Ni6Cu2Zn in Fmmm / DFT-HSE06 (remark: doubtful: the cell isn't fully relaxed) / atomic volume 11.9 Å3/atom